Within WC, PbHgSe2 [P3m1, #156] is found to have a calculated smallest direct gap of 0.550 eV. ordered W0.5Mo0.5Te2 [P-6m2, #187] was studied in rev-vdW-DF2, where its calculated smallest direct gap equals 0.923 eV.